Q: What does rev-vdW-DF2 give for the reaction chain-C6* → CCCC* + C2* on Ni-terminated δ-Ni2Si(100) (axes b < a < c) (chain-C6: a chain of bare carbon atoms)?
A: The C-C distance in the transition state (breaking bond) is 2.06 Å, the magnitude of the transition state's imaginary frequency (rigid slab) is 402 cm-1, the net Bader charge on the adsorbate in the transition state is -3.29 e and the zero-point correction to the forward barrier is -0.04 eV.

Task: estimate the rev-vdW-DF2 result for the reaction CCC* → C2* + C* on Si-terminated ZrSi2(021) (axes c < a < b) (remark: the surface itself rearranges).
Answer: C-C distance in the transition state (breaking bond) 1.91 Å, magnitude of the transition state's imaginary frequency (rigid slab) 297 cm-1, net Bader charge on the adsorbate in the transition state -3.93 e and zero-point correction to the forward barrier -0.08 eV

Q: What does rev-vdW-DF2 give for the reaction CHCHCHCC* → CHCHCH* + C2* on Si-terminated hexagonal MoSi2(10-11)?
A: The C-C distance in the transition state (breaking bond) is 2.33 Å, the magnitude of the transition state's imaginary frequency (rigid slab) is 270 cm-1, the net Bader charge on the adsorbate in the transition state is -4.46 e and the zero-point correction to the forward barrier is -0.13 eV.

Q: What does rev-vdW-DF2 give for ring opening of adsorbed cyclo[C(CHC)CCCHCH] to CCHCHC(C)CHC* on Rh(211)?
A: The C-C distance in the transition state (breaking bond) is 1.86 Å, the magnitude of the transition state's imaginary frequency (rigid slab) is 137 cm-1, the net Bader charge on the adsorbate in the transition state is -0.97 e and the zero-point correction to the forward barrier is -0.09 eV.

Q: What does rev-vdW-DF2 give for CH3C* → CH3* + C* on Al-terminated γ-TiAl(110)?
A: The C-C distance in the transition state (breaking bond) is 2.15 Å, the magnitude of the transition state's imaginary frequency (rigid slab) is 553 cm-1, the net Bader charge on the adsorbate in the transition state is -2.27 e and the zero-point correction to the forward barrier is -0.07 eV.

Q: What does rev-vdW-DF2 give for the reaction C2* → 2 C* on Mo(110)?
A: The C-C distance in the transition state (breaking bond) is 2.06 Å, the magnitude of the transition state's imaginary frequency (rigid slab) is 411 cm-1, the net Bader charge on the adsorbate in the transition state is -1.80 e and the zero-point correction to the forward barrier is -0.08 eV.

Task: estimate the rev-vdW-DF2 result for the reaction (Cp)* → CHCHCHCHCH* on N/Ti-terminated TiN(100).
Answer: C-C distance in the transition state (breaking bond) 2.18 Å, magnitude of the transition state's imaginary frequency (rigid slab) 340 cm-1, net Bader charge on the adsorbate in the transition state -1.19 e and zero-point correction to the forward barrier -0.11 eV

Q: What does rev-vdW-DF2 give for the surface reaction CHCCHCCCHCO_ads → CHCCHCCCH_ads + CO_ads over Ru(10-11)?
A: The C-C distance in the transition state (breaking bond) is 1.56 Å, the magnitude of the transition state's imaginary frequency (rigid slab) is 123 cm-1, the net Bader charge on the adsorbate in the transition state is -1.32 e and the zero-point correction to the forward barrier is -0.05 eV.

Task: estimate the rev-vdW-DF2 result for the reaction CCHCHCHCC* → CHCHCHCC* + C* on Mo/N-terminated β-Mo2N(001).
Answer: C-C distance in the transition state (breaking bond) 1.76 Å, magnitude of the transition state's imaginary frequency (rigid slab) 257 cm-1, net Bader charge on the adsorbate in the transition state -2.70 e and zero-point correction to the forward barrier -0.08 eV

Task: estimate the rev-vdW-DF2 result for the reaction CH2C(CH2)N* → CH2CN* + CH2* on Si-terminated CoSi2(111).
Answer: C-C distance in the transition state (breaking bond) 2.25 Å, magnitude of the transition state's imaginary frequency (rigid slab) 386 cm-1, net Bader charge on the adsorbate in the transition state -2.10 e and zero-point correction to the forward barrier -0.12 eV

Task: estimate the rev-vdW-DF2 result for the surface reaction CHCHCCHCHC_ads → CHCCHCHC_ads + CH_ads over Ni(111) (remark: the barrier may be too low, as DFT didn't follow the whole path).
Answer: C-C distance in the transition state (breaking bond) 1.98 Å, magnitude of the transition state's imaginary frequency (rigid slab) 86 cm-1, net Bader charge on the adsorbate in the transition state -1.22 e and zero-point correction to the forward barrier -0.08 eV

Task: estimate the rev-vdW-DF2 result for C2H4_ad → 2 CH2_ad on Ir(211).
Answer: C-C distance in the transition state (breaking bond) 2.05 Å, magnitude of the transition state's imaginary frequency (rigid slab) 448 cm-1, net Bader charge on the adsorbate in the transition state -0.25 e and zero-point correction to the forward barrier -0.07 eV

Task: estimate the rev-vdW-DF2 result for the surface step CCHCHCHCHC(ads) → CHCHCHC(ads) + CHC(ads) on CsCl-structured RuSi(110) with mixed Ru/Si termination.
Answer: C-C distance in the transition state (breaking bond) 2.25 Å, magnitude of the transition state's imaginary frequency (rigid slab) 289 cm-1, net Bader charge on the adsorbate in the transition state -2.70 e and zero-point correction to the forward barrier -0.10 eV

Task: estimate the rev-vdW-DF2 result for CCC* dissociation into C2* and C* on the Si-terminated NiSi2(111) surface (remark: the surface itself rearranges).
Answer: C-C distance in the transition state (breaking bond) 2.46 Å, magnitude of the transition state's imaginary frequency (rigid slab) 200 cm-1, net Bader charge on the adsorbate in the transition state -3.73 e and zero-point correction to the forward barrier -0.06 eV

Q: What does rev-vdW-DF2 give for the reaction CCC* → C2* + C* on Si-terminated tetragonal WSi2(112)?
A: The C-C distance in the transition state (breaking bond) is 2.17 Å, the magnitude of the transition state's imaginary frequency (rigid slab) is 336 cm-1, the net Bader charge on the adsorbate in the transition state is -3.53 e and the zero-point correction to the forward barrier is -0.08 eV.

Q: What does rev-vdW-DF2 give for the reaction CHC* → CH* + C* on Ni/Si-terminated NiSi(010) (axes b < a < c) (remark: the saddle has no imaginary mode on a rigid slab; the barrier may be too low, as DFT didn't follow the whole path)?
A: The C-C distance in the transition state (breaking bond) is 2.25 Å, the net Bader charge on the adsorbate in the transition state is -2.62 e and the zero-point correction to the forward barrier is -0.04 eV.

Q: What does rev-vdW-DF2 give for dissociation of adsorbed CCCC into 2 adsorbed C2 on the Al-terminated Al3Ta(110) surface?
A: The C-C distance in the transition state (breaking bond) is 2.07 Å, the magnitude of the transition state's imaginary frequency (rigid slab) is 435 cm-1, the net Bader charge on the adsorbate in the transition state is -4.61 e and the zero-point correction to the forward barrier is -0.06 eV.

Task: estimate the rev-vdW-DF2 result for CH3CCHCCH3* → CH3CCH* + CH3C* on Al/Ni-terminated NiAl(110).
Answer: C-C distance in the transition state (breaking bond) 1.89 Å, magnitude of the transition state's imaginary frequency (rigid slab) 361 cm-1, net Bader charge on the adsorbate in the transition state -2.11 e and zero-point correction to the forward barrier -0.05 eV

Task: estimate the rev-vdW-DF2 result for CCCCC* → CCC* + C2* on Al/Co-terminated CoAl(110).
Answer: C-C distance in the transition state (breaking bond) 1.91 Å, magnitude of the transition state's imaginary frequency (rigid slab) 452 cm-1, net Bader charge on the adsorbate in the transition state -2.92 e and zero-point correction to the forward barrier -0.06 eV

Q: What does rev-vdW-DF2 give for CH2CC* → CH2* + C2* on TiSi2(021) (C49, Si-term., a < c < b)?
A: The C-C distance in the transition state (breaking bond) is 2.21 Å, the magnitude of the transition state's imaginary frequency (rigid slab) is 295 cm-1, the net Bader charge on the adsorbate in the transition state is -2.91 e and the zero-point correction to the forward barrier is -0.09 eV.

Task: estimate the rev-vdW-DF2 result for splitting of chemisorbed or physisorbed CH3CH into CH3* + CH* on aluminum-terminated θ-CuAl2(001).
Answer: C-C distance in the transition state (breaking bond) 2.16 Å, magnitude of the transition state's imaginary frequency (rigid slab) 523 cm-1, net Bader charge on the adsorbate in the transition state -1.94 e and zero-point correction to the forward barrier -0.11 eV

Task: estimate the rev-vdW-DF2 result for the surface reaction CH2CH_ads → CH2_ads + CH_ads over Pt(111).
Answer: C-C distance in the transition state (breaking bond) 1.90 Å, magnitude of the transition state's imaginary frequency (rigid slab) 575 cm-1, net Bader charge on the adsorbate in the transition state -0.17 e and zero-point correction to the forward barrier -0.09 eV

Q: What does rev-vdW-DF2 give for CHC* dissociation into CH* and C* on the Si-terminated TaSi2(10-12) surface?
A: The C-C distance in the transition state (breaking bond) is 1.98 Å, the magnitude of the transition state's imaginary frequency (rigid slab) is 360 cm-1, the net Bader charge on the adsorbate in the transition state is -2.76 e and the zero-point correction to the forward barrier is -0.09 eV.

Q: What does rev-vdW-DF2 give for isomerization of cyclic CCCHCHCH(ads) to CCHCHCHC(ads) over Al/Rh-terminated RhAl (110)?
A: The C-C distance in the transition state (breaking bond) is 1.95 Å, the magnitude of the transition state's imaginary frequency (rigid slab) is 78 cm-1, the net Bader charge on the adsorbate in the transition state is -1.14 e and the zero-point correction to the forward barrier is -0.05 eV.